First-principles data

Cl on Si's site in diamond cubic Si (Fd-3m) (charge +2, spin 1/2, about C2v symmetry, nucleus: Si with 3 Si at 2.31 to 2.32 Å, with the most spin, mean of 2 alike) was studied in DD-PBE0 on HSE06 geometries, where its net unpaired spin inside the atomic Voronoi polyhedron equals 0.214 electrons.